First-principles data

crystal, space group, theory, remark, E_form [eV atom⁻¹]
rhombohedral Ag3BrSe3Te, #160, SCAN, doubtful: it includes the strain energy of another functional's geometry, -0.18
SrPt2In2, I4/mmm, BLYP, -, -0.76
Cu3SbS2Te2, Cmm2, DFT-LDA, doubtful: it includes the strain energy of another functional's geometry, 0.09
In2Ga3AsBi4, R3m, r2SCAN meta-GGA, -, -0.09
orthorhombic ordered Mo0.5W0.5TiSi2, #25, r2SCAN meta-GGA, -, -0.29
hexagonal ordered ScSe0.5S0.5, #194, DFT (PBEsol), -, -1.92
SnTeSe, Pmn21, DFT (PBEsol), -, -0.15
trigonal S2Se4Zr3, #156, MACE-MPA-0+D3(BJ) (machine-learned potential), -, -1.45
tetragonal CaSr2Zn3, #123, HSE06 hybrid DFT, doubtful: it includes the strain energy of another functional's geometry, -0.14
tetragonal BCuHgTe4Zn, #82, MACE-MPA-0 (machine-learned potential), -, -0.07
tetragonal TaTiW3, #107, rev-vdW-DF2, doubtful: it includes the strain energy of another functional's geometry, -0.05
orthorhombic Au4Eu2GaIn2Zn, #21, MACE-MPA-0 (machine-learned potential), -, -0.54
cubic GeV7, #200, DFT-LDA, doubtful: it includes the strain energy of another functional's geometry, -0.20
monoclinic CNTaV3, #8, DFT-LDA, doubtful: it includes the strain energy of another functional's geometry, -0.82
monoclinic ordered Ti0.5Zr0.5S1.5Se0.5, #8, r2SCAN+D3(BJ), -, -1.64
tetragonal La2N, #123, r2SCAN meta-GGA, -, -0.97
Ga2In2Te5Se, Cm, r2SCAN+D3(BJ), -, -0.42
cubic C4V3Zr, #221, WC, -, -0.44
tetragonal ordered BeS0.8Te0.2, #119, DFT-LDA, -, -0.97
hexagonal AlC2PZr4, #187, DFT (PBEsol), -, -0.94
ZnSn3, I4/mmm, r2SCAN meta-GGA, -, 0.28
Cs2Zn2SnTe4, C2/m, r2SCAN meta-GGA, -, -0.77
tetragonal OSc2, #141, r2SCAN meta-GGA, -, -2.17
tetragonal Cu2LuO2ScTe2, #99, r2SCAN meta-GGA, -, -1.89
monoclinic AgAlS3Zn, #8, r2SCAN meta-GGA, -, -0.93
monoclinic As3BGa2InP, #8, DFT (PBEsol), -, -0.08
tetragonal AgTi4Zn, #123, rMS-RPBEl, doubtful: it includes the strain energy of another functional's geometry, -0.14
D022 TaPt3, I4/mmm, HSE06 hybrid DFT, -, -0.88
tetragonal PbVZr, #139, PET-MAD-S 1.6 (machine-learned potential), -, -0.05
monoclinic BiK2ScTe4, #10, mBEEF, -, -1.05
trigonal Sn2Te6Zr, #162, optB88-vdW, -, -0.33
triclinic ordered AlTeBr0.25Cl0.25I0.5, #1, DFT-LDA, doubtful: it includes the strain energy of another functional's geometry, -0.77